AgZn4Ga3 [C2/m] by r2SCAN => ρ × λ (worst axis) 11.2 ×10⁻¹⁶ Ω m²
In3MgY5 [No. 193] by r2SCAN => saturation magnetisation μ_0M_s 0.051 T, spin polarization ratio at the Fermi level 30 %